First-principles data

compound & symmetry & theory & remark & result & experimental value \\
\hline
ZnMoPt6 & P4/mmm & PET-OMAD-S (machine-learned potential) & - & elastic modulus C44 114.8 GPa; Hill-averaged Poisson ratio 0.331; longitudinal acoustic velocity (polycrystalline average) 4.497 km s⁻¹; transverse acoustic velocity v_T in polycrystalline form 2.261 km s⁻¹; Θ_D (elastic) 308.0 K & - \\
MgYNO & P4/mmm & PET-OMAD-S (machine-learned potential) & - & elastic modulus C44 112.5 GPa; Hill-averaged Poisson ratio 0.210; longitudinal acoustic velocity (polycrystalline average) 7.958 km s⁻¹; transverse acoustic velocity v_T in polycrystalline form 4.823 km s⁻¹; Θ_D (elastic) 683.8 K & - \\
V3Mo3Pd2 & R32 & PET-OMat-S (machine-learned potential) & - & elastic modulus C44 79.17 GPa; Hill-averaged Poisson ratio 0.386; longitudinal acoustic velocity (polycrystalline average) 5.533 km s⁻¹; transverse acoustic velocity v_T in polycrystalline form 2.388 km s⁻¹; Θ_D (elastic) 327.8 K & - \\
Ag4Pt2InAl & P-6m2 & PET-OMAD-S (machine-learned potential) & - & elastic modulus C44 17.95 GPa; Hill-averaged Poisson ratio 0.397; longitudinal acoustic velocity (polycrystalline average) 3.760 km s⁻¹; transverse acoustic velocity v_T in polycrystalline form 1.556 km s⁻¹; Θ_D (elastic) 201.0 K & - \\
AuIn2AsTe2 & I-4m2 & PET-OMAD-S (machine-learned potential) & - & elastic modulus C44 24.16 GPa; Hill-averaged Poisson ratio 0.353; longitudinal acoustic velocity (polycrystalline average) 3.282 km s⁻¹; transverse acoustic velocity v_T in polycrystalline form 1.563 km s⁻¹; Θ_D (elastic) 166.2 K & - \\
Hg5ZnSe2Te4 & P3m1 & GGA-PBEsol & - & elastic modulus C44 13.26 GPa; Hill-averaged Poisson ratio 0.352; longitudinal acoustic velocity (polycrystalline average) 2.930 km s⁻¹; transverse acoustic velocity v_T in polycrystalline form 1.400 km s⁻¹; Θ_D (elastic) 148.5 K & - \\
ordered In0.375Ga0.625Sb & R3m & GGA-PBEsol & - & elastic modulus C44 22.84 GPa; Hill-averaged Poisson ratio 0.279; H_V (empirical estimate) 3.693 GPa; longitudinal acoustic velocity (polycrystalline average) 3.768 km s⁻¹; transverse acoustic velocity v_T in polycrystalline form 2.088 km s⁻¹; Θ_D (elastic) 220.8 K & - \\
AuCu2Sn & P3m1 & GGA-PBEsol & - & elastic modulus C44 -10.47 GPa; directionally averaged bare plasma frequency 8.305 eV; bare in-plane plasma frequency ω_p,ab 8.393 eV; unscreened plasma frequency along c 8.123 eV; directionally averaged resistivity–mean free path product 8.248 10⁻¹⁶ Ω m²; basal-plane resistivity scaling figure of merit (ρ_0λ) 7.994 10⁻¹⁶ Ω m² & - \\
CuHg2AlTe4 & I-42m & MACE-MPA-0 (machine-learned potential) & - & elastic modulus C44 21.68 GPa; Hill-averaged Poisson ratio 0.329; longitudinal acoustic velocity (polycrystalline average) 3.082 km s⁻¹; transverse acoustic velocity v_T in polycrystalline form 1.555 km s⁻¹; Θ_D (elastic) 162.3 K & - \\
IrGa2 & Fm-3m & r²SCAN & - & elastic modulus C44 32.37 GPa; Hill-averaged Poisson ratio 0.417; longitudinal acoustic velocity (polycrystalline average) 4.189 km s⁻¹; transverse acoustic velocity v_T in polycrystalline form 1.578 km s⁻¹; Θ_D (elastic) 207.5 K & - \\
V3C2Si & P63/mmc & PET-MAD-S 1.6 (machine-learned potential) & - & elastic modulus C44 154.5 GPa; Hill-averaged Poisson ratio 0.231; longitudinal acoustic velocity (polycrystalline average) 8.602 km s⁻¹; transverse acoustic velocity v_T in polycrystalline form 5.090 km s⁻¹; Θ_D (elastic) 766.9 K & - \\
CaLa2Li3 & P4/mmm & SevenNet-0 (machine-learned potential) & - & elastic modulus C44 13.81 GPa; Hill-averaged Poisson ratio 0.312; longitudinal acoustic velocity (polycrystalline average) 3.427 km s⁻¹; transverse acoustic velocity v_T in polycrystalline form 1.790 km s⁻¹; Θ_D (elastic) 194.1 K & - \\
AlInW2O8 & P-3m1 & PET-OMat-S (machine-learned potential) & - & elastic modulus C44 19.62 GPa; Hill-averaged Poisson ratio 0.231; longitudinal acoustic velocity (polycrystalline average) 3.703 km s⁻¹; transverse acoustic velocity v_T in polycrystalline form 2.191 km s⁻¹; Θ_D (elastic) 279.2 K & - \\
Sc2HfPt2 & P-3m1 & PET-MAD-S 1.6 (machine-learned potential) & - & elastic modulus C44 58.20 GPa; Hill-averaged Poisson ratio 0.327; longitudinal acoustic velocity (polycrystalline average) 4.223 km s⁻¹; transverse acoustic velocity v_T in polycrystalline form 2.142 km s⁻¹; Θ_D (elastic) 261.7 K & - \\
LaFe2Al & R-3m & HSE & doubtful & elastic modulus C44 15.07 GPa; Hill-averaged Poisson ratio 0.282; longitudinal acoustic velocity (polycrystalline average) 4.288 km s⁻¹; transverse acoustic velocity v_T in polycrystalline form 2.362 km s⁻¹; Θ_D (elastic) 284.2 K & - \\
MoPd2Zn & I4/mmm & MACE-MPA-0 (machine-learned potential) & - & elastic modulus C44 79.12 GPa; highest zone-center phonon frequency of the computed cell 205.1 cm^-1; Hill-averaged Poisson ratio 0.340 & - \\
LiCa2AgF6 & R3 & PET-MAD-S 1.6 (machine-learned potential) & - & elastic modulus C44 21.85 GPa; Hill-averaged Poisson ratio 0.358; longitudinal acoustic velocity (polycrystalline average) 4.746 km s⁻¹; transverse acoustic velocity v_T in polycrystalline form 2.229 km s⁻¹; Θ_D (elastic) 309.1 K & - \\
Ta2SiB & P63/mmc & PET-OMat-S (machine-learned potential) & - & elastic modulus C44 175.9 GPa; Hill-averaged Poisson ratio 0.283; longitudinal acoustic velocity (polycrystalline average) 5.412 km s⁻¹; transverse acoustic velocity v_T in polycrystalline form 2.977 km s⁻¹; Θ_D (elastic) 406.2 K & - \\
Ca2Co3Au & R-3m & PET-OMat-S (machine-learned potential) & - & elastic modulus C44 38.89 GPa; Hill-averaged Poisson ratio 0.299; longitudinal acoustic velocity (polycrystalline average) 4.276 km s⁻¹; transverse acoustic velocity v_T in polycrystalline form 2.288 km s⁻¹; Θ_D (elastic) 295.7 K & - \\
Ta3W2Mo & P3m1 & PET-MAD-S 1.6 (machine-learned potential) & - & elastic modulus C44 67.55 GPa; Hill-averaged Poisson ratio 0.327; longitudinal acoustic velocity (polycrystalline average) 4.101 km s⁻¹; transverse acoustic velocity v_T in polycrystalline form 2.080 km s⁻¹; Θ_D (elastic) 270.9 K & - \\
IrNi2Ag & R-3m & PET-OMat-S (machine-learned potential) & - & elastic modulus C44 60.01 GPa; Hill-averaged Poisson ratio 0.307; longitudinal acoustic velocity (polycrystalline average) 4.717 km s⁻¹; transverse acoustic velocity v_T in polycrystalline form 2.487 km s⁻¹; Θ_D (elastic) 347.3 K & - \\
ZrTaNb2 & Fm-3m & r²SCAN & - & elastic modulus C44 26.92 GPa; Hill-averaged Poisson ratio 0.410; longitudinal acoustic velocity (polycrystalline average) 4.419 km s⁻¹; transverse acoustic velocity v_T in polycrystalline form 1.726 km s⁻¹; Θ_D (elastic) 218.3 K & - \\
ScHfN & P-6m2 & PET-OMat-S (machine-learned potential) & - & elastic modulus C44 37.53 GPa; Hill-averaged Poisson ratio 0.273; longitudinal acoustic velocity (polycrystalline average) 5.059 km s⁻¹; transverse acoustic velocity v_T in polycrystalline form 2.825 km s⁻¹; Θ_D (elastic) 374.4 K & - \\
VMoAs2 & P-3m1 & MACE-MPA-0 (machine-learned potential) & - & elastic modulus C44 173.2 GPa; Hill-averaged Poisson ratio 0.228; longitudinal acoustic velocity (polycrystalline average) 6.348 km s⁻¹; transverse acoustic velocity v_T in polycrystalline form 3.768 km s⁻¹; Θ_D (elastic) 496.7 K & - \\
Sr2BN2H & R-3m & PET-MAD-S 1.6 (machine-learned potential) & - & elastic modulus C44 10.50 GPa; Hill-averaged Poisson ratio 0.332; longitudinal acoustic velocity (polycrystalline average) 4.213 km s⁻¹; transverse acoustic velocity v_T in polycrystalline form 2.112 km s⁻¹; Θ_D (elastic) 266.7 K & - \\
ordered Ta2Mo0.5W2.5 & P4/mmm & PET-OMAD-S (machine-learned potential) & - & elastic modulus C44 72.39 GPa; Hill-averaged Poisson ratio 0.361; longitudinal acoustic velocity (polycrystalline average) 4.387 km s⁻¹; transverse acoustic velocity v_T in polycrystalline form 2.046 km s⁻¹; Θ_D (elastic) 270.4 K & - \\
SrZnAsI & R-3m & rVV10 & - & elastic modulus C44 8.50 GPa; Hill-averaged Poisson ratio 0.299 & - \\
CaAl2Si2 & P63/mmc & PET-OMAD-S (machine-learned potential) & - & elastic modulus C44 26.27 GPa; Hill-averaged Poisson ratio 0.280; longitudinal acoustic velocity (polycrystalline average) 6.466 km s⁻¹; transverse acoustic velocity v_T in polycrystalline form 3.576 km s⁻¹; Θ_D (elastic) 432.4 K & CaAl2Si2 (CaAl2Si2 type, P-3m1): Debye temperature = 390 K (calorimetric, relaxation calorimetry) \\
Y2SbTe & P4/mmm & PET-OMAD-S (machine-learned potential) & - & elastic modulus C44 15.48 GPa; Hill-averaged Poisson ratio 0.291; longitudinal acoustic velocity (polycrystalline average) 4.088 km s⁻¹; transverse acoustic velocity v_T in polycrystalline form 2.218 km s⁻¹; Θ_D (elastic) 242.2 K & - \\
BeHg5Se4Te2 & P3m1 & GGA-PBEsol & - & elastic modulus C44 13.15 GPa; Hill-averaged Poisson ratio 0.398; longitudinal acoustic velocity (polycrystalline average) 2.868 km s⁻¹; transverse acoustic velocity v_T in polycrystalline form 1.181 km s⁻¹; Θ_D (elastic) 130.0 K & - \\
CrFe4 & I4/mmm & PET-OMat-S (machine-learned potential) & - & elastic modulus C44 111.0 GPa; Hill-averaged Poisson ratio 0.262; longitudinal acoustic velocity (polycrystalline average) 5.562 km s⁻¹; transverse acoustic velocity v_T in polycrystalline form 3.159 km s⁻¹; Θ_D (elastic) 464.6 K & - \\
Y2PtAu & Fm-3m & GGA-PBEsol & - & elastic modulus C44 37.31 GPa; Hill-averaged Poisson ratio 0.355; longitudinal acoustic velocity (polycrystalline average) 3.756 km s⁻¹; transverse acoustic velocity v_T in polycrystalline form 1.779 km s⁻¹; Θ_D (elastic) 214.7 K & - \\